DFT results

Within HSE06+D3(BJ), GeSiS2Se2 (C2) (C2 order with 50% unlike pairs) is found to have a calculated band gap of 2.8 eV.
Measurements on unstrained WSe2 (P63/mmc) find a band gap of 1.22 eV (indirect). 2H-WSe<sub>2</sub> (under uniaxial strain of -3.6% in the [0001] direction, other dimensions fixed) was studied in GW (G0W0@PBE) (remark: doubtful), where its calculated band gap equals 1.0 eV.
Within PET-OMat-S (machine-learned potential), ordered Ga<sub>0.5</sub>Al<sub>0.5</sub>N (P3m1, trigonal) (remark: without LO-TO splitting) is found to have a top optical phonon of 687 cm-1.
Au<sub>4</sub>Pd<sub>5</sub>Sn<sub>3</sub> (P3m1, trigonal) (using the Au<sub>4</sub>Cu<sub>5</sub>Sn<sub>3</sub> cell parameters) was studied in PBEsol, where its mean distance to the nearest neighbour equals 2.722 Å and its mean distance from the Pd site to its 14 nearest neighbours equals 2.946 Å.
Al<sub>3</sub>V<sub>3</sub>N<sub>8</sub> (Pm, monoclinic) ((100) in-plane biaxial strain of +1%) was studied in PBEsol, where its lattice constant a equals 7.455 Å, its lattice constant b equals 3.207 Å, its lattice constant c equals 7.869 Å, its density equals 3.456 g/cm³, its mean distance to the nearest neighbour equals 1.806 Å and its shortest distance from V to its first shell of neighbours equals 1.712 Å.
Within HSE06@PBE, chair graphane (CH) (shear strain of +4.5% between the [11-20] and [1-100] directions) (remark: doubtful: differences from other cells or methods may come from unequal k-meshes, smearings or other settings) is found to have a calculated smallest direct gap of 4.602 eV.
ordered Hg<sub>0.5</sub>Zn<sub>0.5</sub>Se (P3m1, trigonal) was studied in Stillinger-Weber (force field) (remark: without LO-TO splitting), where its top optical phonon equals 317 cm-1.
Within PBE, ZnSe (Fm-3m) is found to have an elastic constant C44 of 34.49 GPa.